First-principles data

Q: What does GGA-PBEsol give for B2K3NbO12Ta2 (Amm2)?
A: The ΔE_mix vs. P-62m K3B2Ta3O12 and P-62m K3B2Nb3O12 is 0.052 meV/atom.